First-principles data

wurtzite-structure GaN containing 8.33 at.% zinc and 8.33 at.% silicon relative to total cations, stress-free, one quasi-random Ga40Zn4Si4N48 cell by r2SCAN+rVV10 → crystal volume per cation-sublattice site 22.33 Å^3, axial ratio 1.631, u_avg (wurtzite internal parameter) 0.3766
antipolar orthorhombic (Pbca) Hf0.5Zr0.5O2 doped with 6.25 cat.% C, stress-free, one quasi-random Hf15Zr15C2O64 cell by r2SCAN+rVV10 → crystal volume per cation-sublattice site 33.33 Å^3
polar Pca2₁ HfO2 containing Dy on 12.5% of cation sites together with compensating O-site vacancies on 3.12% of O sites, stress-free, one quasi-random Hf28Dy4O62 cell, uniform polarization reversal through the tetragonal structure by r2SCAN+rVV10 (remark: 4f levels left out) → transition-state cell volume normalized per cation site 33.78 Å^3, calculated band gap (at the transition state) 4.48 eV
polar orthorhombic (Pca21) ZrO2 with Nb on 12.5% of the cation sites and N on 6.25% of the anion sites, stress-free, one quasi-random Zr28Nb4O60N4 cell, lowest unconstrained path found for polarization reversal in 32 formula units by r2SCAN+rVV10 → transition-state cell volume normalized per cation site 33.78 Å^3, calculated band gap (at the transition state) 3.16 eV
P42/nmc tetragonal Hf0.5Zr0.5O2, La on 6.25% of cation sites, compensating O vacancies on 1.56% of O sites, clamped to the polar phase's (001) plane at -1% biaxial strain, in its own lowest orientation, one quasi-random Hf15Zr15La2O63 cell by r2SCAN+rVV10 (remark: the tetragonal cell is distorted, and is tetragonal only on average) → crystal volume per cation-sublattice site 33.64 Å^3, σ_∥ (mean in-plane stress, tensile positive) -3.9 GPa
polar orthorhombic (Pca21) HfO2 with Ce on 6.25% of the cation sites, (111) film at +3% biaxial strain, one quasi-random Hf30Ce2O64 cell, uniform polarization reversal through the tetragonal structure by r2SCAN+rVV10 (remark: the tetragonal structure is distorted) → transition-state cell volume normalized per cation site 34.54 Å^3, calculated band gap (at the transition state) 2.38 eV
polar orthorhombic (Pca21) HfO2 with Ti on 18.8% of the cation sites, stress-free, one quasi-random Hf26Ti6O64 cell, uniform polarization reversal with oxygen crossing the cation planes, through Pbcm by r2SCAN+rVV10 → transition-state cell volume normalized per cation site 31.57 Å^3, calculated band gap (at the transition state) 3.27 eV
polar orthorhombic (Pca21) HfO2 with Ni on 3.12% of the cation sites and compensating vacancies on 1.56% of the O sites, stress-free, one quasi-random Hf31NiO63 cell by r2SCAN+rVV10 → crystal volume per cation-sublattice site 33.12 Å^3, avg. polar displacement of anions vs. ideal fluorite lattice sites 0.270 Å, net cell spin moment with initial moments aligned parallel 2 μ_B